amorphous SiO2 with 4.1 OH per nm², band of the Si-Cl stretch of Cl bonded to Si (mixed with the skeletal bend at Si bonded to two C, Cl and O; one mode per cell) at the reacting site after the step O-H* + SiMe3Cl → O-SiMe2Cl* + CH4, 1.5 nm² cell
functional: DFT-PBEsol
remark: one small patch, and a learned potential made the glass; the product may have lower forms
average length of the stretching bonds: 2.107 angstrom

clean Si(001)-(2×1) surface, band of the Si-Si stretch of SiH2 bonded to Si (one mode per cell) at the reacting site after the step Si2H6(g) → Si2H5* + H* (at the two atoms of one dimer (bare Si and bare Ge)), 2.4 nm² cell
functional: r2SCAN+rVV10
remark: the product may have lower forms
average length of the stretching bonds: 2.346 angstrom
longitudinal Cartesian force constant between the bonded atoms: 9.3 eV/Å²

(0001) face of beta-Si$_3$N$_4$ carrying 6.0 NH$_2$ sites and 6.0 NH sites per nm², band of the N-H stretch of hydrogen-bonded NH bonded to two Si (the higher in wavenumber of 2 such; one mode per cell) at the reacting site after the step N-H* + Si(nPr)Cl3 → N-Si(nPr)Cl2* + HCl, 1.5 nm² cell
functional: rev-vdW-DF2
remark: the product may have lower forms
average length of the stretching bonds: 1.038 angstrom